{"compound": "rhombohedral ZnInAsSe", "space_group": "#160", "method": "HSE06+D3", "E_form [eV per atom]": -0.51}
{"compound": "Mn4Ru3Ga2", "space_group": "P-1", "method": "r2SCAN", "total magnetic moment per atom [μB/atom]": 0.00}
{"compound": "cubic Ca2Ta2O7", "space_group": "#227", "method": "HSE06", "minimum vertical separation between the two lowest conduction bands near the CBM (HSE06, up to 5 eV) [eV]": 0.00}
{"compound": "zinc-blende BP", "method": "r2SCAN", "(∂E_g/∂T)_V at T ≈ 300 K (fixed cell, r²SCAN phonons) [meV/K]": -0.137}
{"compound": "Cr12Rh17", "space_group": "I-43m", "method": "r2SCAN", "max. atomic moment [Bohr magnetons]": 2.33, "saturation magnetization [T]": 0.00, "Fermi-level spin polarization magnitude [%]": 0.00, "min(E_non-FM) − E_FM [meV per magnetic atom]": -189}
{"compound": "(110)-oriented tetragonal HfWRe surface", "space_group": "#107", "method": "r2SCAN", "γ_surf [J/m^2]": 2.85}
{"compound": "(30-31)-oriented hexagonal LaRu3B2 surface", "space_group": "#191", "method": "r2SCAN", "γ_surf [J/m^2]": 1.97}
{"compound": "(101)-oriented tetragonal NbRu surface", "space_group": "#123", "method": "r2SCAN", "γ_surf [J/m^2]": 2.00}
{"compound": "triclinic Rb3Se5", "space_group": "#1", "method": "r²SCAN+rVV10", "E_form [eV per atom]": -0.85}
{"compound": "rhombohedral ZrFe6Ge4", "space_group": "#166", "method": "r2SCAN", "total magnetic moment per atom [μB/atom]": 0.00}
{"compound": "monoclinic InVO2", "space_group": "#12", "method": "r²SCAN+U", "remark": "the magnetic order is undecided", "total magnetic moment per atom [μB/atom]": 0.00}
{"compound": "orthorhombic Sc5Si4", "space_group": "#62", "method": "r2SCAN", "bulk modulus [GPa]": 94}
{"compound": "CdBeSe2", "space_group": "P-4m2", "method": "r²SCAN+rVV10, without spin-orbit coupling, over all directions", "electron effective mass [mₑ]": 0.18}
{"compound": "Ag2HgSiSe3S", "space_group": "P1", "method": "HSE06", "calculated smallest valence-to-conduction band separation at the same k-point [eV]": 1.83}
{"compound": "monoclinic Nb3SeS3", "space_group": "#11", "method": "r2SCAN", "total magnetic moment per atom [μB/atom]": 0.00}
{"compound": "Sm3Pd7Ga4", "space_group": "C2/m", "system": "(112) surface", "method": "r2SCAN", "remark": "on (112), C next to Pd and Sm, H to Pd", "r2SCAN dissociative adsorption energy of CH4 (adjacent fragments) [eV]": 0.31}
{"compound": "trigonal Ba8Bi15TaO48", "space_group": "#149", "method": "r2SCAN", "ρ [g cm⁻³]": 6.87, "energy relative to the most stable decomposition products [meV atom⁻¹]": 6, "cohesive energy per atom [eV per atom]": 4.28}
{"compound": "triclinic La7PtNb24O72", "space_group": "#1", "method": "r2SCAN", "cell volume per atom [Å^3/atom]": 14.1}
{"compound": "Pd2Sb", "space_group": "Cmc21", "method": "r2SCAN", "G [GPa]": 42, "modulus of elasticity in tension [GPa]": 114}
{"compound": "(001)-oriented orthorhombic Sr2CuSi surface", "space_group": "#38", "method": "r2SCAN", "DFT-r2SCAN adsorption energy of atomic fluorine [eV]": -3.084}
{"compound": "bytízite (Cu3SbSe3)", "method": "an optimally tuned hybrid (PBE-based)", "tuned fraction of short-range exact exchange [%]": 26.0, "WF spread Ω for the orbital used to tune the hybrid [Å²]": 0.61}
{"compound": "orthorhombic Na2Pt3Ga5", "space_group": "#72", "system": "v_Ga^×, Ga-rich growth conditions", "method": "r2SCAN", "E_form [eV]": 1.63}
{"compound": "rhombohedral Li2Cu3Ge", "space_group": "#166", "method": "r²SCAN+rVV10", "E_form [eV per atom]": -0.15}
{"compound": "monoclinic ScHf3S6", "space_group": "#12", "method": "r²SCAN+rVV10", "calculated energy band gap [eV]": 0.00}